Computed values

PET-OMat-S (machine-learned potential) run on ordered Ga0.25Al0.75N (Cm), Cd_Ga defect (site 1 of 2), substitution level 1/4 finished: ΔE_sub = 3.50 eV
DFT (PBEsol) run on ordered Hf0.5Ti0.5Ge0.5Si1.5 (C2) finished: average volume per atom = 15.3 Å³/atom
DFT (PBE) run on gamma-CuTi (P4/nmm), (100) slab, 6.2 Å thin film finished: average nearest-neighbor distance = 2.566 Å, film thickness measured between the outermost atomic centers = 4.646 Å, shortest interatomic distance = 2.542 Å
SevenNet-0 (machine-learned potential) run on La8Te (P-62m), Vac_La^{0} defect (12-fold site), supercell size: 27 atoms, chemical potential limit: Te-rich finished: energy of formation = 0.45 eV
DFT (PBE) run on Bi6Te5SSe3, two-dimensional (2D) nanosheet (remark: doubtful: the cell and its end members may not have kept one structure) finished: mixing enthalpy ΔH_mix with respect to Bi2Te2Se and Bi2S2Se in the same 2D structure = 11.53 meV atom⁻¹
SCAN run on IrRuO4 (Cmmm), Vac_Ir^{0} defect, 24-atom supercell at -1.5% (100) epitaxial strain, {110} in tetragonal indexing finished: DOS within ~0.4 eV of EF = 0.525 states/eV per atom
DFT (PBE) run on Si5C (Imm2) finished: DOS within ~0.4 eV of EF = 0.082 states/eV per atom
DFT (PBE) run on MnMgTe2 (P-4m2), Fe_Mn defect, substitution level 1/8 finished: total magnetic moment per cell = 1 μB, largest atomic spin magnetic moment = 4.164 μB
DFT (PBE) run on rocksalt table salt, (110) slab, 4.0 Å thin film finished: E_vac − E_VBM = 6.49 eV; vs experiment: NaCl (Fm-3m): ionisation energy 8.54 eV (photoelectric threshold)
DFT (PBEsol) run on ScSbSTe2, sheet (remark: doubtful) finished: conduction band minimum below the vacuum level = 3.33 eV
DFT (PBEsol) run on InAu3AgY (R3m) (remark: doubtful: it includes the strain energy of another functional's geometry) finished: formation energy = -0.44 eV per atom
DFT (PBE) run on TiSiO4 (Cmmm), (100) surface, 9.4 Å film finished: E_vac − E_VBM = 7.45 eV